the lutetium scandium telluride Lu₃Sc₅Te [P-62m] was studied in r²SCAN+SOC, where its density of states N(E) averaged over approximately E_F ± 0.2 eV equals 0.967 states/eV per atom. Within DFT (PBEsol), the titanium mercury carbide Ti₂HgC₂ [P4mm] is found to have a density of states N(E) averaged over approximately E_F ± 0.2 eV of 0.291 states/eV per atom. Within DFT (PBEsol), intermetallic MgW [Cmmm] (+1.5% (001) biaxial strain, out-of-plane dimension fixed) is found to have a density of states N(E) averaged over approximately E_F ± 0.2 eV of 0.555 states/eV per atom, a ⟨v_F⟩ of 4.910 10⁵ m/s, a strain-induced change in total energy of 9.348 meV/atom and a direction-averaged in-plane stress σ_ip (positive for tension) of 6.038 GPa. intermetallic TiTaW₆ [Pmmm] (+0.8% biaxial strain parallel to (001)) was studied in r2SCAN meta-GGA, where its density of states N(E) averaged over approximately E_F ± 0.2 eV equals 0.519 states/eV per atom, its strain-induced change in total energy equals 2.836 meV/atom and its direction-averaged in-plane stress σ_ip (positive for tension) equals 3.786 GPa. BaCaVO4 [I4mm] was studied in DFT (PBEsol) (remark: doubtful: the k-mesh, or the interpolation on it, may be too coarse), where its density of states N(E) averaged over approximately E_F ± 0.2 eV equals 0.364 states/eV per atom. Within DFT (PBE), MoPtS4 [P-6m2] is found to have a density of states N(E) averaged over approximately E_F ± 0.2 eV of 0.540 states/eV per atom. Within DFT-LDA, a sheet of Sn₂GeTe₄Se₂ is found to have a density of states N(E) averaged over approximately E_F ± 0.2 eV of 0.444 states/eV per atom. the aluminum tungsten nitride AlWN₂ [Imm2] (lattice fixed to that of VWN₂) was studied in AM05, where its density of states N(E) averaged over approximately E_F ± 0.2 eV equals 0.338 states/eV per atom and its ⟨v_F⟩ equals 3.617 10⁵ m/s. Within WC, the hafnium vanadium nitride HfVN₂ [R-3m] is found to have a density of states N(E) averaged over approximately E_F ± 0.2 eV of 0.478 states/eV per atom and a ⟨v_F⟩ of 4.334 10⁵ m/s. the beryllium lead arsenide BePbAs₂ [R3m] (uniaxial strain ∥ [11-20]: -3.6%, transverse dimensions constant) was studied in PW91, where its density of states N(E) averaged over approximately E_F ± 0.2 eV equals 0.137 states/eV per atom. Within r²SCAN+SOC, α-LiBi (remark: doubtful) is found to have a density of states N(E) averaged over approximately E_F ± 0.2 eV of 0.334 states/eV per atom. intermetallic RuAl [R-3m] was studied in DFT (PBEsol), where its density of states N(E) averaged over approximately E_F ± 0.2 eV equals 0.734 states/eV per atom and its ⟨v_F⟩ equals 4.248 10⁵ m/s. intermetallic Zr₄AlPb [P-6m2] was studied in DFT (PBEsol), where its density of states N(E) averaged over approximately E_F ± 0.2 eV equals 0.831 states/eV per atom. CrPF [P-6m2] (lattice fixed to that of WPF) was studied in PBE+U, where its density of states N(E) averaged over approximately E_F ± 0.2 eV equals 0.579 states/eV per atom, its spin polarization around the Fermi energy equals 58.94 % and its maximum local spin moment equals 3.629 Bohr magnetons. InBSb₂ [R3m] was studied in TPSS, where its density of states N(E) averaged over approximately E_F ± 0.2 eV equals 0.210 states/eV per atom and its ⟨v_F⟩ equals 4.520 10⁵ m/s. VSSe [P-6m2] (ferromagnetically ordered) was studied in DFT-LDA, where its density of states N(E) averaged over approximately E_F ± 0.2 eV equals 0.965 states/eV per atom, its spin polarization around the Fermi energy equals -5.44 % and its maximum local spin moment equals 0.294 Bohr magnetons. Within DFT-LDA, C15 CaAl₂ (under 1 GPa pressure) is found to have a density of states N(E) averaged over approximately E_F ± 0.2 eV of 0.474 states/eV per atom. Within DFT-LDA, In2S2Se [P-3m1] is found to have a density of states N(E) averaged over approximately E_F ± 0.2 eV of 0.420 states/eV per atom. Co3B [P-3m1] was studied in DFT (PBE) (remark: doubtful), where its density of states N(E) averaged over approximately E_F ± 0.2 eV equals 0.948 states/eV per atom. WGeSi [Cmmm] (-2.4% biaxial strain parallel to (001)) was studied in DFT (PBE), where its density of states N(E) averaged over approximately E_F ± 0.2 eV equals 0.146 states/eV per atom, its strain-induced change in total energy equals 28.19 meV/atom and its direction-averaged in-plane stress σ_ip (positive for tension) equals -13.58 GPa. Within MS2, the tin lead silicide Sn₂Pb₃Si₃ [P3m1] is found to have a density of states N(E) averaged over approximately E_F ± 0.2 eV of 0.452 states/eV per atom. ordered Sn₀.₅Ge₀.₂₅Si₀.₂₅ [Pmm2] (+1.5% (100) biaxial strain, out-of-plane dimension fixed) was studied in rSCAN, where its density of states N(E) averaged over approximately E_F ± 0.2 eV equals 0.045 states/eV per atom. Within LDA (VWN)+SOC, AlB2-type HfB₂ (+2.4% (0001) biaxial strain, out-of-plane dimension fixed) is found to have a density of states N(E) averaged over approximately E_F ± 0.2 eV of 0.108 states/eV per atom. Within r²SCAN+rVV10, the niobium sulfide NbS₂ [P-3m1] is found to have a density of states N(E) averaged over approximately E_F ± 0.2 eV of 0.595 states/eV per atom and a ⟨v_F⟩ of 4.527 10⁵ m/s. Within DFT (PBEsol), Ga₄NPAs₂ [R3m] (lattice fixed to that of Al₄NPAs₂) is found to have a density of states N(E) averaged over approximately E_F ± 0.2 eV of 0.071 states/eV per atom. intermetallic Fe₅Co₃Mn₂ [P4/mmm] was studied in DFT-LDA (remark: doubtful), where its density of states N(E) averaged over approximately E_F ± 0.2 eV equals 1.392 states/eV per atom and its spin polarization around the Fermi energy equals -12.21 %. Within PBE+D3(BJ), ReVS₃Te [P3m1] is found to have a density of states N(E) averaged over approximately E_F ± 0.2 eV of 0.722 states/eV per atom. the zirconium carbide Zr₄C₃ [R-3m] was studied in DFT (PBE), where its density of states N(E) averaged over approximately E_F ± 0.2 eV equals 0.427 states/eV per atom. Within DFT (PBEsol), intermetallic LiCaAgAl [F-43m] (under 5 GPa pressure) is found to have a density of states N(E) averaged over approximately E_F ± 0.2 eV of 0.542 states/eV per atom and a ⟨v_F⟩ of 4.612 10⁵ m/s. Within r2SCAN meta-GGA, CdHf5 [P-62m] is found to have a density of states N(E) averaged over approximately E_F ± 0.2 eV of 0.676 states/eV per atom. Within DFT (PBEsol), Ta4Ru2N3 [C2/m] (+1.5% biaxial strain in the (001) plane) is found to have a density of states N(E) averaged over approximately E_F ± 0.2 eV of 0.567 states/eV per atom, a strain-induced change in total energy of 6.657 meV/atom and a direction-averaged in-plane stress σ_ip (positive for tension) of 5.981 GPa. intermetallic W₄Nb₃ [C2/m] (lattice fixed to that of W₄Mo₃) was studied in r2SCAN meta-GGA, where its density of states N(E) averaged over approximately E_F ± 0.2 eV equals 0.438 states/eV per atom.